Calculated properties

Compound; System; Theory; Remark; Result
an O vacancy with added F near the interface of amorphous Al2O3 on β-Ga2O3(-201); 3.1 Å into the amorphous Al2O3 from interface 1; HSE06; "one site in one model; a lower structure may be missing; not checked against measurements"; "binding energy (positive if bound) relative to interstitial F 5.2 Å into the amorphous Al2O3 (Fermi level at the VBM of β-Ga2O3) 2.55 eV; binding energy (positive if bound) relative to interstitial F 5.2 Å into the amorphous Al2O3 (Fermi level at mid-gap of β-Ga2O3) 2.55 eV; binding energy (positive if bound) relative to interstitial F 5.2 Å into the amorphous Al2O3 (Fermi level at the CBM of β-Ga2O3) 2.55 eV"
O vacancy with added F near the Al2O3/GaN(0001) interface; amorphous Al2O3 on GaN(0001) (Ga face), interface no. 1, 2.7 Å from the interface into the Al2O3; HSE06; "one site in one model; includes a wider rearrangement of the stack; a lower structure may be missing; not checked against measurements"; "binding energy (positive if bound) relative to interstitial F 5.2 Å into the amorphous Al2O3 (Fermi level at the VBM of GaN) 0.24 eV; binding energy (positive if bound) relative to interstitial F 5.2 Å into the amorphous Al2O3 (Fermi level at mid-gap of GaN) 0.24 eV; binding energy (positive if bound) relative to interstitial F 5.2 Å into the amorphous Al2O3 (Fermi level at the CBM of GaN) 0.24 eV"